Calculated properties

Crystal	Symmetry	Case	Theory	Remark	Result
one V atom on free-standing graphene with a four-atom hole (one C and its three neighbours)	-	-	RPBE on r²SCAN+rVV10 geometries	the same calculation in r2SCAN+rVV10 missed its lab check	−ΔE$_{ads}$ at the most stable site, relative to the free atom 3.54 eV; energy change from an adatom on the pristine sheet to the most stable site -2.88 eV
amorphous TiO$_2$ with 4.1×10¹⁴ OH/cm²	-	reaction [C2H3O2]* + Ru(tmm)(CO)3 → [C2H3O2]Ru(tmm)(CO)2* + CO (Ru(tmm)(CO)3 = tricarbonyl(trimethylenemethane)ruthenium) at a full inhibitor layer of acetic acid (bound by AcOH + OH* → C2H3O2* + H2O; 4.1 per nm²), 10 Pa gas pressure, 1.46 nm² cell	transition-state theory on ωB97M-V//r²SCAN+rVV10	not checked against measurements; an unconfirmed saddle; one patch of a glass that a learned potential made; with estimated vibrations	log10 of the first-order rate constant for reaction of the adsorbed species, in s⁻¹, at 250 °C -4.3
an isolated pair of neutral Te and Xe atoms	-	lowest electronic state found, relative to the separate atoms	scalar-relativistic Hartree-Fock	not checked against measurements	interatomic potential energy U(r) at r = 1.4 Å 78.81 eV; interatomic potential energy U(r) at r = 1.5 Å 56.22 eV; interatomic potential energy U(r) at r = 1.6 Å 40.05 eV; interatomic potential energy U(r) at r = 1.8 Å 20.21 eV; interatomic potential energy U(r) at r = 2 Å 10.27 eV; interatomic potential energy U(r) at r = 2.2 Å 5.457 eV
gas-phase dissociative electron attachment e⁻ + V(OMe) → V⁻ + OCH3	-	-	B2GP-PLYP-D3(BJ)//ωB97X-D3(BJ)	not checked against measurements	thermochemical reaction threshold ΔE(0 K) 3.41 eV
Si$_{40}$O$_{40}$N$_{18}$C$_{10}$H$_{14}$ model of amorphous SiOCN with 11 at.% hydrogen	-	reaction Si-N + NH3 → Si-NH2 + H-N of one molecule with one Si-N bond, Si–N scission at a site chosen as representative, 1.77 Å bond, target Si bound to 1 O, 2 N and 1 C, leaving-group N shared by 3 Si with its other bonds at 107° and 122° to the cleaved one	PBE0-D3(BJ) on r²SCAN+rVV10 geometries	barely checked against measurements; the glass is a bond-switching model; probably about 0.2 eV too low, to judge by coupled cluster on molecules; leaves out any barrier to the bond's final parting	energy of the transition state with respect to the separated reactants (free molecule and glass) 3.44 eV
SiF$_2$I$_2$* ⟶ SiF$_2$I* + I* at the Si-terminated (011) facet of PtSi (lattice constants b < a < c)	-	-	harmonic transition-state theory on RPBE//rev-vdW-DF2	the barrier may be too low, as DFT didn't follow the whole path	log10 of the reverse rate constant in s⁻¹ at 300 °C, per site at unit coverages -2.7; log10 of the reaction probability per gas-surface collision at 300 °C -9.1
germanium (Ge)	Fd$\bar{3}$m	Sn solute atom at an Ge lattice site, coherent TB on (111),, charge state 0	HSE06 on r²SCAN geometries (VASP)	not checked against measurements	E$_{seg}$ at the site nearest the fault plane, negative for binding -0.029 eV
IGZO (InGaZnO$_4$)	P2/m	manganese-on-gallium substitution ($\mathrm{Mn_{Ga}}$), ordered cation arrangement, net magnetization 3 μB (q = +1), 4 μB (q = 0)	hybrid DFT (HSE06)	such barriers missed their lab check, and real ones can be far lower	classical electron capture barrier at charge +1 from the configuration coordinate diagram 0.06 eV; electron capture barrier from Marcus theory (initial charge state +1) 0.11 eV; classical barrier for hole capture at charge state 0 (configuration-coordinate diagram) 0.00 eV; non-radiative hole-capture barrier by Marcus theory, starting from charge state 0 0.01 eV
amorphous Al2O3 with 7.2 OH per nm²	-	reaction O-H* + MoOCl4 → O-MoOCl3* + HCl at a full inhibitor layer of butylphosphonic acid (bound by BuPO3H2 + OH* → PC4H10O3* + H2O; 5.4 per nm²), less one molecule per cell,, 1.11 nm² cell, gas at 10 Pa	transition-state theory on rev-vdW-DF2//r²SCAN+rVV10	not checked against measurements; from a constrained structure, not a true saddle; one patch of a glass that a learned potential made; the reference layer relaxed to a lower form; the slab has a lower form; the true top may be higher; with estimated vibrations	log10(net TOF / s⁻¹) at 250 °C, without competing reactions -12.0; log10(net TOF / s⁻¹) at 400 °C, without competing reactions -9.4; log10(net TOF / s⁻¹) at 550 °C, without competing reactions -7.8
OH-covered amorphous SiO$_2$ (4.1 nm⁻²)	-	etch step (*O)3Si(OH) + HF(g) + NH3(g) → (*O)2SiF(OH) + *OH + NH3(g) (HF breaking the Si-O back bond, with NH3 as the proton's relay), Si site with initial Si–O bond lengths of 1.60, 1.63, 1.64 and 1.64 Å, cell area 1.45 nm²	r²SCAN+rVV10	one patch of a glass that a learned potential made; one site of one small amorphous model; the saddle covers only a later part of the step; the surface is metastable, as it has a lower form	ZPE correction to the activation energy from the adsorbed state -0.02 eV; zero-point vibrational energy correction to the TS energy, with separated reactants as the zero of energy 0.16 eV
polar orthorhombic HfO$_2$ whose cation sites are 6.25% Y and 3.12% Ti, with 1.56% of the O sites vacant to compensate	-	fully relaxed, one Hf$_{29}$Y$_2$TiO$_{63}$ SQS, uniform shift-across (SA) switching path through Pbcm, O passing through the cation planes	HSE06 on r²SCAN+rVV10 geometries	not checked against measurements	polarisation switching barrier 178.8 meV per formula unit
amorphous phase of Si$_3$N$_4$	-	reaction Si-N + HCl → Si-Cl + H-N of one molecule with one Si-N bond, one bond chosen for a low-lying TS, d(Si–N) = 1.77 Å, ∠Si–N–Si = 108° and 123° from this bond, 4 N on the attacked Si, 3 Si on the leaving N	r²SCAN+rVV10	this method missed its lab check on reaction energies; a learned potential made the glass; the molecule splits at another bond first; the attacked bond doesn't fully break	reaction free energy (25 °C, 1 bar of each gas) 2.02 eV; reaction free energy (400 °C, 1 bar of each gas) 2.65 eV; reaction free energy (900 °C, 1 bar of each gas) 3.46 eV
interstitial H near the interface of SiO2 on Si(001) (model 3)	-	5.6 Å into the amorphous SiO2 from interface 1, bonded to 1 O at charge +1, bonded to 1 Si at charge -1, Fermi level at the VBM of Si, against H2 molecules	HISS	one site in one model; a lower state of another sort isn't counted; not checked against measurements	formation energy for a defect charge of 0 2.44 eV
AlH(CH$_3$)I* → AlHI* + CH$_3$* on Al/Sc-terminated Al$_3$Sc(111)	-	-	harmonic transition-state theory on RPBE//rev-vdW-DF2	-	log10 k$_{fwd}$ (s⁻¹) at 200 °C 2.2; log10 k$_{fwd}$ (s⁻¹) at 300 °C 4.0; log10 k$_{fwd}$ (s⁻¹) at 400 °C 5.2; log10 of the reverse rate constant in s⁻¹ at 300 °C, per site at unit coverages 6.6; log10 of the reaction probability per gas-surface collision at 300 °C -4.1
antimony atom replacing sulfur in a free-standing 2H-WS$_2$ monolayer	-	-	hybrid DFT (HSE06)	a lower bound, as the guest's own compounds aren't counted; not checked against measurements	E$_{form}$ (neutral, W-rich, solid Sb reservoir) 1.51 eV; E$_{form}$ (neutral, S-rich, solid Sb reservoir) 2.88 eV
the reaction NH2NH* → NH2N* + H* on Hf/N-terminated HfN(100)	-	-	rev-vdW-DF2	this method missed its lab check; the program warned about an electronic state	E$_{TS}$ − E$_{IS}$, with the adsorbed reactant as initial state 1.80 eV
β-gallium(III) oxide	C2/m	fluorine-on-oxygen substitution ($\mathrm{F_{O}}$), 3-fold O site, two of its bonds to octahedral Ga, q = +1	DFT-PBEsol	-	F self-force constant along the softest principal axis 3.5 eV/Å²; intermediate principal value of the onsite force-constant tensor Φ$_{ii}$ of the fluorine atom 4.2 eV/Å²; on-site IFC of F (stiffest axis) 10.8 eV/Å²
Cl–Si(100)(2×1) with one Si–Cl bond per dimer atom	-	Cl atom (bonded to Si of the surface) of reacted ClF3 (split into Cl (on Si) and 3 × F (on Si)), surface concentration Γ = 0.85 nm⁻²	PBEsol ΔSCF on r²SCAN+rVV10 geometries	not checked against measurements; other products may be lower	ΔBE(Cl 2p3/2) vs. gas-phase ClF$_3$ (reference Cl bonded to 3 F) -8.41 eV
gas-phase dissociation InBr3(NCMe)⁺ → InBr3⁺ + MeCN	-	NCMe: acetonitrile	ωB97M-V//ωB97X-D3(BJ)	not checked against measurements	dissociation energy (T = 0 K) 1.90 eV
wurtzite GaN with Ca on 4.17% of the cation sites and Zr on 4.17% of the cation sites	-	stress-free, one quasi-random Ga44Ca2Zr2N48 cell, single domain	DFT-PBEsol	not checked against measurements	elastic constant C$_{11}$ 309 GPa; elastic constant C$_{12}$ 128 GPa; elastic constant C$_{13}$ 102 GPa; elastic constant C$_{33}$ 322 GPa; elastic constant C$_{44}$ 82 GPa
RuGa intermetallic	Pm$\bar{3}$m	antiphase domain boundary on (112), 1/2[11$\bar{1}$] shift, after a sideways translation away from the ideal geometry	RPBE on r²SCAN geometries	the same calculation in r2SCAN missed its lab check	planar fault energy 501 mJ/m²
amorphous indium-zinc oxide (1:1 In:Zn)	-	Zn atom (bonded to 4 O at 1.91 to 2.11 Å), defect-free, melt-quenched sample 1	DFT (r2SCAN)	such values missed their lab check; a learned potential made the glass	⁶⁷Zn NMR quadrupolar coupling parameter C_Q 29.6 MHz; EFG tensor asymmetry 0.63
alpha-tin monoxide	-	copper-on-tin substitution ($\mathrm{Cu_{Sn}}$)	hybrid DFT (HSE06)	a lower state may be missing; a further charge may be stable; this method missed its lab check	most positive thermodynamically stable charge state 0.00 e; lowest stable defect charge state -1 e
ZrSiO4	I41/amd	Ga on Zr's site	DFT (r2SCAN)	-	unpaired electron count at charge +1 0.0; unpaired electron count at charge 0 1; unpaired electron count at charge -1 0.0; unpaired electron count at charge -2 1; unpaired electron count at charge -3 0.0; m$_{loc}$(Ga), q = -2, PAW-sphere projection 0.52 Bohr magnetons
the gas-phase dissociative ionization e⁻ + InMe2(NMe2) → InMe(NMe2)⁺ + CH3 + 2 e⁻	-	-	B2GP-PLYP-D3(BJ)//ωB97X-D3(BJ)	not checked against measurements	thermochemical reaction threshold ΔE(0 K) 8.72 eV
short-circuited thin-film capacitor of (001)-oriented P4mm PbZr$_{0.5}$Ti$_{0.5}$O$_3$ contacted by the SrO planes of two SrNbO$_3$(001) electrodes	-	17 cation planes thick, ending in (Zr,Ti)O2, ordered alloy, cubic perovskite SrNbO3 strained to fit the film, abrupt single-domain model, planes counted from the interface that the polarization points away from	r²SCAN+rVV10	not checked against measurements	average atoms-in-molecules (AIM) charge per cation in cation layer 1 2.45 e; average atoms-in-molecules (AIM) charge per cation in cation layer 2 1.40 e; average atoms-in-molecules (AIM) charge per cation in cation layer 3 2.46 e; average atoms-in-molecules (AIM) charge per cation in cation layer 4 1.40 e; average atoms-in-molecules (AIM) charge per cation in cation layer 5 2.46 e; average atoms-in-molecules (AIM) charge per cation in cation layer 6 1.40 e
cyclo[CH$_2$CH$_2$CH$_2$CH$_2$CH] surface species on iridium (211)	-	-	rev-vdW-DF2	-	net atoms-in-molecules (AIM) charge of the adsorbate 0.01 e; ΔΦ upon adsorption (1 adsorbate per 1.09 nm²) -1.06 eV; top harmonic vibrational frequency of the adsorbed species 3007 cm-1
polar o-phase HfO$_2$ (Pca2_1) doped with Sc on 6.25% of cation sites, with 1.56% of the O sites vacant for charge compensation and a further 1.56% vacant uncompensated	-	fully relaxed, one Hf$_{30}$Sc$_2$O$_{62}$ SQS, uniform shift-across (SA) switching path through Pbcm, O passing through the cation planes	DFT (LDA)	not checked against measurements	polarisation switching barrier 160.3 meV per formula unit; energy of the switched state relative to the initial state, with the dopant sites unchanged 11.7 meV per formula unit; spontaneous polarization P$_s$ (half the switched charge along c) 66.9 μC/cm2
gas-phase elimination of an atomic sulfur anion from CoS$_2$⁻ to leave CoS	-	-	ωB97M-V//ωB97X-D3(BJ)	not checked against measurements; a ground state's spin is unsure	dissociation energy (T = 0 K) 3.77 eV
a-Si:H with 10 at.% H (H$_{12}$Si$_{108}$ model)	-	reaction Si-H + H2 → Si-H + H2 of one molecule with one Si-H bond, averaged over 3 representative bonds	r²SCAN+rVV10	barely checked against measurements; a learned potential made the glass; probably about 0.2 eV too low, to judge by coupled cluster on molecules	E$_a$ (from the molecule's lowest state next to the bond) 2.29 eV
gaseous InOBr	-	name: bromooxoindium	ωB97M-V without VV10//ωB97X-D3(BJ)	not checked against measurements	mean static electronic polarizability volume α′ 9.10 Å3
bare Ru(0001)	-	reaction AlEt3 → AlEt2* + Et* (AlEt3 = triethylaluminium), 1.01 nm² cell, gas at 10 Pa	transition-state theory on optB88-vdW//r²SCAN+rVV10	r2SCAN+rVV10 missed its lab check on sticking probabilities; an upper limit; no saddle was found	log10 of the reactive uptake coefficient at 250 °C 0.0